{"formula": "α-cristobalite SiO2(101) with 4.9 single silanols per nm²", "case": "reaction O-H* + Ti(OEt)4 → O-Ti(OEt)3* + EtOH (first ligand exchange), 1.63 nm² cell", "xc": "transition-state theory on HSE06-D3(BJ)//r2SCAN+rVV10 with a ωB97M-V cluster correction", "remark": "r2SCAN+rVV10 missed its lab check on barriers; the products lie above the transition state", "log_10 k(100 °C) for barrier crossing by the adsorbed reactant (k in s⁻¹)": 9.9, "log_10 k(200 °C) for barrier crossing by the adsorbed reactant (k in s⁻¹)": 10.4, "log_10 k(300 °C) for barrier crossing by the adsorbed reactant (k in s⁻¹)": 10.8, "log_10 k(400 °C) for barrier crossing by the adsorbed reactant (k in s⁻¹)": 11.1}
{"formula": "otherwise hydrogen-covered (110) surface of silicon", "case": "reaction Ga(CH3)2* + H* → GaCH3* + CH4(g) (elimination from an adsorbed fragment; the group's CH3 leaves with the other site's H, and its Ga atom bonds to that site) at two bonded surface atoms (Si-Ga(CH3)2 and Si-H), 1.25 nm² supercell", "xc": "transition-state theory on HSE06-D3(BJ)//r2SCAN+rVV10", "remark": "not checked against measurements", "decadic logarithm of the unimolecular rate constant in s⁻¹ for barrier crossing at 400 °C": -2.5, "decadic logarithm of the unimolecular rate constant in s⁻¹ for barrier crossing at 600 °C": 1.1, "decadic logarithm of the unimolecular rate constant in s⁻¹ for barrier crossing at 800 °C": 3.3, "decadic logarithm of the unimolecular rate constant in s⁻¹ for barrier crossing at 1000 °C": 4.8}
{"formula": "α-phase Al2O3(0001) surface after hydroxylation, with an areal density of bridging OH of 15.3 nm⁻²", "case": "reaction O-H* + O-TaCl4* → (O)2TaCl3* + HCl (later ligand exchange; following O-H* + TaCl5 → O-TaCl4* + HCl; the grafted Ta is bonded to one O and two OH of the surface), 1.37 nm² surface cell", "xc": "transition-state theory on ωB97M-V//r2SCAN+rVV10", "remark": "r2SCAN+rVV10 missed its lab check on barriers; a higher saddle may lie on the way; the products lie above the transition state", "common logarithm of the reaction rate constant over the barrier (s⁻¹) at T = 100 °C": 4.2, "common logarithm of the reaction rate constant over the barrier (s⁻¹) at T = 200 °C": 6.0, "common logarithm of the reaction rate constant over the barrier (s⁻¹) at T = 300 °C": 7.2, "common logarithm of the reaction rate constant over the barrier (s⁻¹) at T = 400 °C": 8.1}
{"formula": "otherwise clean GaP(110)", "case": "reaction Cl* + H* → HCl(g) (recombinative desorption) at two bonded surface atoms (Ga-Cl and P-H), 1.25 nm² cell", "xc": "transition-state theory on r2SCAN+rVV10", "remark": "this method missed its lab check on barriers; the products lie above the transition state", "decadic logarithm of the unimolecular rate constant in s⁻¹ for barrier crossing at 400 °C": 2.5, "decadic logarithm of the unimolecular rate constant in s⁻¹ for barrier crossing at 550 °C": 4.4, "decadic logarithm of the unimolecular rate constant in s⁻¹ for barrier crossing at 700 °C": 5.8}
{"formula": "Ge(110), with one H on each top Ge atom", "case": "etch step (*Ge)(*GeH)2Ge(OH) + H2O(g) + NH3(g) → (*Ge)(*GeH)Ge(OH)2 + *GeH2 + NH3(g) (H2O breaking the Ge-Ge chain bond, with NH3 as the proton's relay), 1.36 nm² cell", "xc": "transition-state theory on HSE06-D3(BJ)//r2SCAN+rVV10 with a ωB97M-V cluster correction", "remark": "r2SCAN+rVV10 missed its lab check on barriers", "log10 of the forward rate constant (s⁻¹) at 25 °C, starting from the adsorbed reactant": -22.6, "log10 of the forward rate constant (s⁻¹) at 250 °C, starting from the adsorbed reactant": -8.0, "log10 of the forward rate constant (s⁻¹) at 600 °C, starting from the adsorbed reactant": -0.2}
{"formula": "hydroxylated monoclinic HfO2(001), with 7.6 bridging OH per nm²", "case": "reaction O-H* + MgCp2 → O-Mg(C5H5)* + CpH (first ligand exchange), 1.06 nm² cell", "xc": "transition-state theory on ωB97M-V//r2SCAN+rVV10", "remark": "r2SCAN+rVV10 missed its lab check on barriers; a higher saddle may lie on the way", "base-10 logarithm of the rate constant (s⁻¹) at 100 °C, with the adsorbed state as the initial state": 7.2, "base-10 logarithm of the rate constant (s⁻¹) at 200 °C, with the adsorbed state as the initial state": 8.3, "base-10 logarithm of the rate constant (s⁻¹) at 300 °C, with the adsorbed state as the initial state": 9.0, "base-10 logarithm of the rate constant (s⁻¹) at 400 °C, with the adsorbed state as the initial state": 9.5}
{"formula": "hydroxylated (110) face of rutile SnO2 with 4.7 terminal OH and 4.7 bridging OH per nm²", "case": "reaction O-H* + ZnMe2 → O-ZnMe* + CH4 (first ligand exchange), 1.29 nm² surface cell", "xc": "transition-state theory on HSE06-D3(BJ)//r2SCAN+rVV10", "remark": "r2SCAN+rVV10 missed its lab check on barriers; sensitive to the slab's thickness", "base-10 logarithm of the rate constant (s⁻¹) at 300 °C, with the adsorbed state as the initial state": 9.8, "base-10 logarithm of the rate constant (s⁻¹) at 400 °C, with the adsorbed state as the initial state": 10.2}
{"formula": "β-Si3N4(0001) with OH at 6.0 × 10¹⁴ cm⁻² and NH at 6.0 × 10¹⁴ cm⁻²", "case": "reaction O-H* + WF6 → O-WF5* + HF (first ligand exchange), 1.50 nm² supercell", "xc": "transition-state theory on rev-vdW-DF2//r2SCAN+rVV10", "remark": "r2SCAN+rVV10 missed its lab check on barriers; a lower path may exist; other bonds change too", "log_10 k(100 °C) for barrier crossing by the adsorbed reactant (k in s⁻¹)": 0.0, "log_10 k(200 °C) for barrier crossing by the adsorbed reactant (k in s⁻¹)": 2.7, "log_10 k(300 °C) for barrier crossing by the adsorbed reactant (k in s⁻¹)": 4.5, "log_10 k(400 °C) for barrier crossing by the adsorbed reactant (k in s⁻¹)": 5.8}
{"formula": "amorphous Ta2O5 with 4.7×10¹⁴ OH/cm²", "case": "reaction O-H* + O-TaCl4* → (O)2TaCl3* + HCl (later ligand exchange; following O-H* + TaCl5 → O-TaCl4* + HCl; the grafted Ta is bonded to one O of the surface; one surface proton has also moved), 1.27 nm² surface cell", "xc": "transition-state theory on rev-vdW-DF2//r2SCAN+rVV10", "remark": "r2SCAN+rVV10 missed its lab check on barriers; may be largely strain; one patch of a glass that a learned potential made", "common logarithm of the reaction rate constant over the barrier (s⁻¹) at T = 100 °C": 5.1, "common logarithm of the reaction rate constant over the barrier (s⁻¹) at T = 200 °C": 6.6, "common logarithm of the reaction rate constant over the barrier (s⁻¹) at T = 300 °C": 7.6, "common logarithm of the reaction rate constant over the barrier (s⁻¹) at T = 400 °C": 8.3}
{"formula": "hydroxylated bixbyite In2O3(111), with 3.4 bridging OH per nm²", "case": "reaction O-H* + Ti(NMe2)4 → O-Ti(NMe2)3* + HNMe2 (first ligand exchange), 1.78 nm² cell", "xc": "transition-state theory on rev-vdW-DF2//r2SCAN+rVV10", "remark": "r2SCAN+rVV10 missed its lab check on barriers; a barrierless path may exist; a lower path may exist; other bonds change too", "base-10 logarithm of the rate constant (s⁻¹) at 100 °C, with the adsorbed state as the initial state": 10.5, "base-10 logarithm of the rate constant (s⁻¹) at 200 °C, with the adsorbed state as the initial state": 11.0, "base-10 logarithm of the rate constant (s⁻¹) at 300 °C, with the adsorbed state as the initial state": 11.3, "base-10 logarithm of the rate constant (s⁻¹) at 400 °C, with the adsorbed state as the initial state": 11.6}
{"formula": "clean AlN(11-20)", "case": "reaction Si2H6(g) → SiH3* + SiH3* (dissociative adsorption; SiH3 goes to the N atom and SiH3 to the Al atom) at two bonded surface atoms (bare Al and bare N), 1.07 nm² cell", "xc": "transition-state theory on r2SCAN+rVV10", "remark": "this method missed its lab check on barriers; a higher saddle may lie on the way", "log_10 k(1100 °C) for barrier crossing by the adsorbed reactant (k in s⁻¹)": 12.3, "log_10 k(1350 °C) for barrier crossing by the adsorbed reactant (k in s⁻¹)": 12.5}
{"formula": "otherwise clean AlAs(110)", "case": "reaction SiH3* → SiH2* + H* (decomposition of an adsorbed fragment; the group's H moves to a surface Al atom that is two bonds from its site, and its Si atom bonds to a surface As atom that is three or more bonds from its site) at two bonded surface atoms (Al-SiH3 and As-H), 1.36 nm² cell", "xc": "transition-state theory on r2SCAN+rVV10", "remark": "this method missed its lab check on barriers", "decadic logarithm of the unimolecular rate constant in s⁻¹ for barrier crossing at 400 °C": 5.5, "decadic logarithm of the unimolecular rate constant in s⁻¹ for barrier crossing at 550 °C": 6.6, "decadic logarithm of the unimolecular rate constant in s⁻¹ for barrier crossing at 700 °C": 7.4}